formula	symmetry	system	experimental value	method	remark	result
rhombohedral Bi	R-3m	-	-	DFT (LDA)	doubtful	average DOS within approximately ±0.2 eV of the Fermi level 0.056 states/eV per atom
ε-HfH2	-	biaxially strained by -0.8% in the (001) plane	-	RPBE	-	average DOS within approximately ±0.2 eV of the Fermi level 0.213 states/eV per atom; mean Fermi velocity ⟨v_F⟩ 4.215 10⁵ m/s; E_strained − E_unstrained 0.947 meV atom⁻¹; direction-averaged in-plane stress σ_ip (positive for tension) -1.285 GPa
BeNi	Pm-3m	-	-	DFT-PBEsol	-	elastic stiffness coefficient c44 149.2 GPa; VRH Poisson's ratio 0.283; longitudinal sound velocity v_l (polycrystalline) 7.120 km/s; transverse elastic wave velocity in the polycrystal 3.915 km/s; Debye temperature from elastic constants 633.5 K
ZnTe	F-43m	-	hole mass = 0.68 m_e	LAK	-	harmonic mean of the directional hole effective masses 0.235 m₀